Computed values

## Cu4 Pt5 [No. 139]
r2SCAN results
formation energy: -0.12 eV/atom

## Al1 Ni1 W2 [No. 25]
PBEsol results
formation energy: 0.09 eV/atom

## As2 Cl1 F1 O6 Ti1 [No. 143]
SevenNet-l3i5+D3(BJ) (machine-learned potential) results
formation energy: -1.71 eV/atom

## Nb3 Ta4 [No. 191]
RPA@r2SCAN results
formation energy: 0.15 eV/atom